Compound; Space group; Theory; Result
orthorhombic SrAlAs; Pnma, no. 62; r²SCAN+rVV10; "interband imaginary permittivity ε″ at 0.5 eV 18; interband imaginary permittivity ε″ at 0.75 eV 5.9; interband imaginary permittivity ε″ at 1 eV 4.0; interband imaginary permittivity ε″ at 1.25 eV 3.8; interband imaginary permittivity ε″ at 1.5 eV 3.8; interband imaginary permittivity ε″ at 2 eV 10"
ScHfCo2; Fm-3m; r2SCAN; "interband imaginary permittivity ε″ at 3 eV 19; interband imaginary permittivity ε″ at 5 eV 13"
tetragonal La2AuIn7; P4mm, no. 99; r2SCAN; "interband imaginary permittivity ε″ at 0.5 eV 88; interband imaginary permittivity ε″ at 0.75 eV 62; interband imaginary permittivity ε″ at 1 eV 51; interband imaginary permittivity ε″ at 1.25 eV 37; interband imaginary permittivity ε″ at 1.5 eV 32; interband imaginary permittivity ε″ at 2 eV 27"
cubic Sr3Rh4Pb13; Pm-3n, no. 223; r2SCAN; "interband imaginary permittivity ε″ at 3 eV 15; interband imaginary permittivity ε″ at 5 eV 5.9"
cubic Ca6Sn2NSe; Fm-3m, no. 225; r²SCAN+rVV10; "interband imaginary permittivity ε″ at 3 eV 12; interband imaginary permittivity ε″ at 5 eV 4.6"
La6P2NS3; C2/m; r²SCAN+rVV10; "interband imaginary permittivity ε″ at 0.5 eV 36; interband imaginary permittivity ε″ at 0.75 eV 11; interband imaginary permittivity ε″ at 1 eV 4.2; interband imaginary permittivity ε″ at 1.25 eV 2.2; interband imaginary permittivity ε″ at 1.5 eV 1.3; interband imaginary permittivity ε″ at 2 eV 0.62"
orthorhombic Nb2AuN; Cmcm, no. 63; r2SCAN; "interband imaginary permittivity ε″ at 3 eV 18; interband imaginary permittivity ε″ at 5 eV 8.2"
monoclinic Ca3PdGa3; C2/m, no. 12; r2SCAN; "interband imaginary permittivity ε″ at 0.5 eV 78; interband imaginary permittivity ε″ at 0.75 eV 40; interband imaginary permittivity ε″ at 1 eV 25; interband imaginary permittivity ε″ at 1.25 eV 24; interband imaginary permittivity ε″ at 1.5 eV 23; interband imaginary permittivity ε″ at 2 eV 13"
orthorhombic Ca3Pt2Zn9; Immm, no. 71; r2SCAN; "interband imaginary permittivity ε″ at 3 eV 7.2; interband imaginary permittivity ε″ at 5 eV 4.7"
Sr2AgAu4Ga3; P-4m2; r2SCAN; "interband imaginary permittivity ε″ at 0.5 eV 70; interband imaginary permittivity ε″ at 0.75 eV 41; interband imaginary permittivity ε″ at 1 eV 27; interband imaginary permittivity ε″ at 1.25 eV 24; interband imaginary permittivity ε″ at 1.5 eV 22; interband imaginary permittivity ε″ at 2 eV 13"
orthorhombic LaRhN3; Cmmm, no. 65; r2SCAN; "interband imaginary permittivity ε″ at 3 eV 8.2; interband imaginary permittivity ε″ at 5 eV 5.0"
hexagonal Zr5AgSn3; P63/mcm, no. 193; r2SCAN; "interband imaginary permittivity ε″ at 3 eV 13; interband imaginary permittivity ε″ at 5 eV 12"
monoclinic Pd2GeSi; P21/m, no. 11; r2SCAN; "interband imaginary permittivity ε″ at 0.5 eV 46; interband imaginary permittivity ε″ at 0.75 eV 26; interband imaginary permittivity ε″ at 1 eV 22; interband imaginary permittivity ε″ at 1.25 eV 19; interband imaginary permittivity ε″ at 1.5 eV 18; interband imaginary permittivity ε″ at 2 eV 19"
trigonal Mg6AuZn2; P-3m1, no. 164; r2SCAN; "interband imaginary permittivity ε″ at 3 eV 5.4; interband imaginary permittivity ε″ at 5 eV 1.3"
Ba2La3Si7; P-62m; r2SCAN; "interband imaginary permittivity ε″ at 3 eV 12; interband imaginary permittivity ε″ at 5 eV 7.9"
monoclinic Pd4Au3Ga2; C2/m, no. 12; r2SCAN; "interband imaginary permittivity ε″ at 3 eV 9.2; interband imaginary permittivity ε″ at 5 eV 6.2"
orthorhombic Ba5Te4I; Immm, no. 71; r²SCAN+rVV10; "interband imaginary permittivity ε″ at 0.5 eV 0.71; interband imaginary permittivity ε″ at 0.75 eV 0.24; interband imaginary permittivity ε″ at 1 eV 0.11; interband imaginary permittivity ε″ at 1.25 eV 0.06; interband imaginary permittivity ε″ at 1.5 eV 0.05; interband imaginary permittivity ε″ at 2 eV 0.06"
V3WFe2; P4/mmm; r2SCAN; "interband imaginary permittivity ε″ at 3 eV 22; interband imaginary permittivity ε″ at 5 eV 12"
orthorhombic Sr3Mg2Au3Sn; Amm2, no. 38; r2SCAN; "interband imaginary permittivity ε″ at 0.5 eV 87; interband imaginary permittivity ε″ at 0.75 eV 46; interband imaginary permittivity ε″ at 1 eV 33; interband imaginary permittivity ε″ at 1.25 eV 24; interband imaginary permittivity ε″ at 1.5 eV 20; interband imaginary permittivity ε″ at 2 eV 14"
Y3Mg3RhAu2; P-62m; r2SCAN; "interband imaginary permittivity ε″ at 3 eV 8.6; interband imaginary permittivity ε″ at 5 eV 4.8"
tetragonal CaRh2Sn; P4/mmm, no. 123; r2SCAN; "interband imaginary permittivity ε″ at 0.5 eV 27; interband imaginary permittivity ε″ at 0.75 eV 45; interband imaginary permittivity ε″ at 1 eV 44; interband imaginary permittivity ε″ at 1.25 eV 30; interband imaginary permittivity ε″ at 1.5 eV 26; interband imaginary permittivity ε″ at 2 eV 23"
Mg8Au3Sn2; Cmmm; r2SCAN; "interband imaginary permittivity ε″ at 0.5 eV 46; interband imaginary permittivity ε″ at 0.75 eV 39; interband imaginary permittivity ε″ at 1 eV 46; interband imaginary permittivity ε″ at 1.25 eV 31; interband imaginary permittivity ε″ at 1.5 eV 22; interband imaginary permittivity ε″ at 2 eV 15"
monoclinic La2Ru2CP2; C2/m, no. 12; r2SCAN; "interband imaginary permittivity ε″ at 3 eV 13; interband imaginary permittivity ε″ at 5 eV 8.8"
orthorhombic YHfRh; Imma, no. 74; r2SCAN; "interband imaginary permittivity ε″ at 3 eV 14; interband imaginary permittivity ε″ at 5 eV 8.4"
orthorhombic Y2Zn2GeSi; Pmmn, no. 59; r2SCAN; "interband imaginary permittivity ε″ at 3 eV 12; interband imaginary permittivity ε″ at 5 eV 9.8"
Ag3TeS4; I-42m; r²SCAN+rVV10; "interband imaginary permittivity ε″ at 0.5 eV 8.0; interband imaginary permittivity ε″ at 0.75 eV 7.0; interband imaginary permittivity ε″ at 1 eV 2.3; interband imaginary permittivity ε″ at 1.25 eV 2.7; interband imaginary permittivity ε″ at 1.5 eV 3.3; interband imaginary permittivity ε″ at 2 eV 7.4"
LuNiGe3; Cmmm; r2SCAN; "interband imaginary permittivity ε″ at 3 eV 16; interband imaginary permittivity ε″ at 5 eV 12"
tetragonal YScAl2; P4/mmm, no. 123; r2SCAN; "interband imaginary permittivity ε″ at 0.5 eV 6.7; interband imaginary permittivity ε″ at 0.75 eV 14; interband imaginary permittivity ε″ at 1 eV 19; interband imaginary permittivity ε″ at 1.25 eV 30; interband imaginary permittivity ε″ at 1.5 eV 33; interband imaginary permittivity ε″ at 2 eV 30"
tetragonal SrAuAl6; P4/mmm, no. 123; r2SCAN; "interband imaginary permittivity ε″ at 3 eV 23; interband imaginary permittivity ε″ at 5 eV 3.9"
orthorhombic Zn4In; Cmcm, no. 63; r2SCAN; "interband imaginary permittivity ε″ at 0.5 eV 164; interband imaginary permittivity ε″ at 0.75 eV 63; interband imaginary permittivity ε″ at 1 eV 51; interband imaginary permittivity ε″ at 1.25 eV 52; interband imaginary permittivity ε″ at 1.5 eV 38; interband imaginary permittivity ε″ at 2 eV 25"
orthorhombic HfZn3; Cmcm, no. 63; r2SCAN; "interband imaginary permittivity ε″ at 3 eV 14; interband imaginary permittivity ε″ at 5 eV 12"
orthorhombic LaRhIn2; Cmcm, no. 63; r2SCAN; "interband imaginary permittivity ε″ at 3 eV 15; interband imaginary permittivity ε″ at 5 eV 8.5"